DFT results

RPBE run on threefold-coordinated Si atom with one dangling bond and three Si neighbours, near the interface between HfO2 and Si(001), 0.6 Å into the Si from interface 1, the upper (001) face of Si against HfO2, total charge 0, reaction: Si• + NH3 → Si-NH2 + H (remark: one path at one site in one model; the bonds that change differ from those named; the released atom ends up bonded, not free; the products have a lower arrangement; not checked against measurements) finished: final-state energy relative to the isolated neutral dangling bond and gas-phase NH3 = 1.54 eV
RPBE run on Ge-centred dangling bond with Si₂Ge back-bonds near the SiO2/Si0.75Ge0.25(001) interface with Si0.75Ge0.25 at its own relaxed lattice constant, 0.9 Å into the Si0.75Ge0.25 from interface 1, total charge 0, reaction: Ge• + NH3 → Ge-NH2 + H (remark: one path at one site in one model; the bonds that change differ from those named; the released atom ends up bonded, not free; not checked against measurements) finished: final-state energy relative to the isolated neutral dangling bond and gas-phase NH3 = 1.66 eV
RPBE run on silicon dangling bond with three oxygen back bonds near the interface between SiO2 and Si(001) (model 2), 2.6 Å into the amorphous SiO2 from interface 1, total charge 0, reaction: Si• + NH3 → Si-NH2 + H (remark: one path at one site in one model; the bonds that change differ from those named; the released atom ends up bonded, not free; only one step of a longer route, starting from an intermediate; not checked against measurements) finished: final-state energy relative to the isolated neutral dangling bond and gas-phase NH3 = -0.14 eV